According to r2SCAN+rVV10, the Ru monomer at an A step (square microfacet) on Ru(0001), with Ag at every third edge site (remark: this method missed its lab check on barriers; the adatom is metastable, as it's lower once it enters or rearranges the surface; the slab's magnetism may be an artefact; the added element's arrangement is assumed) has an energy barrier for hops parallel to the step, at its lower edge of 1.389 eV.